When the zirconium palladium aluminum antimonide Zr2Pd2AlSb [I-42d] is calculated with r2SCAN, the maximum longitudinal piezoelectric coefficient e33* is 0.33 C/m2, the longitudinal piezoelectric d constant maximised over direction is 2.4 pC/N, the largest shear piezoelectric modulus d is 4.4 pC/N, the hydrostatic charge coefficient dh (absolute value) is 0.0 pC/N, the highest longitudinal piezoelectric coefficient g is 11.6 mV m/N and the largest electromechanical coupling k_t² is 0.2 %.

When Cu3TeS3F [R3m] is calculated with r2SCAN, the maximum longitudinal piezoelectric coefficient e33* is 0.32 C/m2, the longitudinal piezoelectric d constant maximised over direction is 8.3 pC/N, the largest shear piezoelectric modulus d is 19.9 pC/N, the hydrostatic charge coefficient dh (absolute value) is 1.7 pC/N, the highest longitudinal piezoelectric coefficient g is 66.0 mV m/N and the largest electromechanical coupling k_t² is 0.8 %.

We ran r2SCAN on MoSBr [F-43m] and found that its maximum longitudinal piezoelectric coefficient e33* is 0.18 C/m2, its longitudinal piezoelectric d constant maximised over direction is 2.1 pC/N, its largest shear piezoelectric modulus d is 3.6 pC/N, its hydrostatic charge coefficient dh (absolute value) is 0.0 pC/N, its highest longitudinal piezoelectric coefficient g is 28.0 mV m/N and its largest electromechanical coupling k_t² is 0.4 %.

We ran r2SCAN on ordered K0.5Li0.5NH2SO3 [P2_1] and found that its maximum longitudinal piezoelectric coefficient e33* is 0.17 C/m2, its longitudinal piezoelectric d constant maximised over direction is 5.3 pC/N, its largest shear piezoelectric modulus d is 9.1 pC/N, its hydrostatic charge coefficient dh (absolute value) is 1.5 pC/N, its highest longitudinal piezoelectric coefficient g is 119 mV m/N and its largest electromechanical coupling k_t² is 1.4 %.

We ran r2SCAN on Ca3La3(BO3)5 [P6_3mc] and found that its maximum longitudinal piezoelectric coefficient e33* is 0.07 C/m2, its longitudinal piezoelectric d constant maximised over direction is 0.4 pC/N, its largest shear piezoelectric modulus d is 0.9 pC/N, its hydrostatic charge coefficient dh (absolute value) is 0.3 pC/N, its highest longitudinal piezoelectric coefficient g is 3.6 mV m/N and its largest electromechanical coupling k_t² is 0.0 %.

We ran r2SCAN on BaGeTeO6 [P-6c2] and found that its maximum longitudinal piezoelectric coefficient e33* is 0.09 C/m2, its longitudinal piezoelectric d constant maximised over direction is 0.8 pC/N, its largest shear piezoelectric modulus d is 1.5 pC/N, its hydrostatic charge coefficient dh (absolute value) is 0.0 pC/N, its highest longitudinal piezoelectric coefficient g is 8.9 mV m/N and its largest electromechanical coupling k_t² is 0.0 %.

When ordered Mg0.8Hg0.2S [R3m] is calculated with r2SCAN, the maximum longitudinal piezoelectric coefficient e33* is 0.43 C/m2, the longitudinal piezoelectric d constant maximised over direction is 7.6 pC/N, the largest shear piezoelectric modulus d is 13.7 pC/N, the hydrostatic charge coefficient dh (absolute value) is 0.0 pC/N, the highest longitudinal piezoelectric coefficient g is 98.8 mV m/N and the largest electromechanical coupling k_t² is 2.4 %.

We ran r2SCAN on zirconium tungstate (ZrW2O8) [Pmn2_1] and found that its maximum longitudinal piezoelectric coefficient e33* is 0.60 C/m2, its longitudinal piezoelectric d constant maximised over direction is 14.1 pC/N, its largest shear piezoelectric modulus d is 31.4 pC/N, its hydrostatic charge coefficient dh (absolute value) is 4.0 pC/N, its highest longitudinal piezoelectric coefficient g is 136 mV m/N and its largest electromechanical coupling k_t² is 3.5 %.

When Ba4BiPO [I4mm] is calculated with r2SCAN+rVV10 and r2SCAN, the maximum longitudinal piezoelectric coefficient e33* is 0.23 C/m2, the longitudinal piezoelectric d constant maximised over direction is 4.5 pC/N, the largest shear piezoelectric modulus d is 5.2 pC/N, the hydrostatic charge coefficient dh (absolute value) is 1.4 pC/N, the highest longitudinal piezoelectric coefficient g is 31.1 mV m/N and the largest electromechanical coupling k_t² is 0.5 %.

We ran r2SCAN and HSE06 on K2Cu(CO3)2 [Fdd2] and found that its maximum longitudinal piezoelectric coefficient e33* is 0.10 C/m2, its longitudinal piezoelectric d constant maximised over direction is 9.1 pC/N, its largest shear piezoelectric modulus d is 15.6 pC/N, its hydrostatic charge coefficient dh (absolute value) is 3.7 pC/N, its highest longitudinal piezoelectric coefficient g is 191 mV m/N and its largest electromechanical coupling k_t² is 0.6 %.

When niobium(V) oxide (Nb2O5) [P2_12_12_1] is calculated with r2SCAN, the maximum longitudinal piezoelectric coefficient e33* is 0.94 C/m2, the longitudinal piezoelectric d constant maximised over direction is 12.3 pC/N, the largest shear piezoelectric modulus d is 29.5 pC/N, the hydrostatic charge coefficient dh (absolute value) is 0.0 pC/N, the highest longitudinal piezoelectric coefficient g is 51.2 mV m/N and the largest electromechanical coupling k_t² is 3.3 %.

When Al2BiAs [I-42d] is calculated with r2SCAN+rVV10 and r2SCAN, the maximum longitudinal piezoelectric coefficient e33* is 0.17 C/m2, the longitudinal piezoelectric d constant maximised over direction is 1.9 pC/N, the largest shear piezoelectric modulus d is 3.5 pC/N, the hydrostatic charge coefficient dh (absolute value) is 0.0 pC/N, the highest longitudinal piezoelectric coefficient g is 16.4 mV m/N and the largest electromechanical coupling k_t² is 0.2 %.